Computed values

r²SCAN+rVV10 predicts that CaZn(TeO3)2 (C2/c) has a nearest neighbours (Te–O) of 1.85 Å, a nearest neighbours (Zn–O) of 1.89 Å and a nearest neighbours (Ca–O) of 2.31 Å.
r²SCAN+U predicts that CrF3 (Fd-3m) has an electrons per atom (filled shells, Cr 3d) of 3.8, a band centre from the valence band top (filled shells, Cr 3d) of -2.18 eV, an electrons per atom (filled shells, F 2p) of 5.6 and a band centre from the valence band top (filled shells, F 2p) of -3.85 eV.
r2SCAN gives orthorhombic Ir2 La3 Zn9 (Immm, no. 71) a states at the Fermi level per eV per atom of its element (La 5d) of 1.12, a states at the Fermi level per eV per atom of its element (La 4f) of 0.12, a states at the Fermi level per eV per atom of its element (Ir 5d) of 0.54 and a states at the Fermi level per eV per atom of its element (Zn 3d) of 0.012.
r2SCAN gives Sc3CrMn8 (P1) a states at the Fermi level per eV per atom of its element (Sc 3d) of 0.70, a states at the Fermi level per eV per atom of its element (Cr 3d) of 0.47 and a states at the Fermi level per eV per atom of its element (Mn 3d) of 0.50.
r2SCAN predicts that tetragonal Cu1 Fe1 In2 Ir2 Ti2 (P-4m2, no. 115) has a mean spins with what they induce (Fe) of 1.92 μB.
r2SCAN predicts that KCeON (R3m) has an energy above hull of 33 meV/atom, a cohesive energy of 5.04 eV/atom and a density of 4.88 g/cm³.
r2SCAN predicts that tetragonal Ga1 Ni9 Ta2 (P4/mmm, no. 123) has a states at Fermi level with spin-orbit coupling of 0.51 per eV per atom.
r2SCAN gives trigonal Cd1 Mg1 S2 (P3m1, no. 156) an electron mass (in the ab plane) of 0.23 m_e and an electron mass (along c) of 0.24 m_e.
r2SCAN predicts that monoclinic La2 N3 Ti1 (C2/c, no. 15) has a states at the Fermi level per eV per atom of its element (La 5d) of 0.58, a states at the Fermi level per eV per atom of its element (La 4f) of 0.079, a states at the Fermi level per eV per atom of its element (Ti 3d) of 0.54 and a states at the Fermi level per eV per atom of its element (N 2p) of 0.065.
r2SCAN gives tetragonal Al4 Ir1 La2 Pt3 (P-4m2, no. 115) an interband ε2 (0.5 eV) of 55, an interband ε2 (0.75 eV) of 51, an interband ε2 (1 eV) of 36, an interband ε2 (1.25 eV) of 30, an interband ε2 (1.5 eV) of 23 and an interband ε2 (2 eV) of 14.
r2SCAN gives tetragonal Mg1 Pt2 Zn1 (P4/mmm, no. 123) a permittivity at 633 nm (ε1) of -6.9 and a permittivity at 633 nm (ε2) of 16.
r2SCAN predicts that chromium germanium carbide MAX phase (P63/mmc, no. 194) has a states at the Fermi level per eV per atom of its element (Cr 3d) of 1.10, a states at the Fermi level per eV per atom of its element (Ge 4s) of 0.039, a states at the Fermi level per eV per atom of its element (Ge 4p) of 0.43 and a states at the Fermi level per eV per atom of its element (C 2p) of 0.10.